{"formula": "Ag at the Σ5 (001) twist grain boundary in fcc Ir", "case": "A = 0.74 nm² per solute", "xc": "DFT (PBEsol)", "remark": "the same calculation in r2SCAN missed its lab check", "solute binding energy at the most stable site relative to a substitutional site in bulk Ir, negative if bound [eV]": -0.85}
{"formula": "Ti at the coincidence interface of Ir(111) with Ta-terminated WC-type TaN(0001)", "case": "substituting on the most compressed Ir site, one solute atom per 1.02 nm², matched at 16:13 surface cells, rotated by 13.9°, TaN strained by 2.7% and 2.7%", "xc": "DFT (r2SCAN)", "remark": "not checked against measurements; an idealized interface, with no sites tried inside the TaN", "energy of the segregated solute minus that of the solute on a substitutional site in bulk Ir [eV]": 0.31}
{"formula": "Ti at the coincidence interface of Ir(111) with N-terminated wurtzite AlN(000-1)", "case": "substituting on the most open Ir site, one solute atom per 0.77 nm², matched at 4:3 surface cells, rotated by 30°, AlN strained by 1% and 1%", "xc": "DFT (r2SCAN)", "remark": "not checked against measurements; an idealized interface, with no sites tried inside the AlN", "energy of the segregated solute minus that of the solute on a substitutional site in bulk Ir [eV]": -0.18}
{"formula": "Pd at the coincidence interface of Ir(111) with Ti-terminated TiN(111)", "case": "substituting on the most compressed Ir site, one solute atom per 1.02 nm², matched at 16:13 surface cells, rotated by 13.9°, TiN strained by 0.8% and 0.8%", "xc": "DFT (r2SCAN)", "remark": "not checked against measurements; an idealized interface, with no sites tried inside the TiN", "energy of the segregated solute minus that of the solute on a substitutional site in bulk Ir [eV]": -0.15}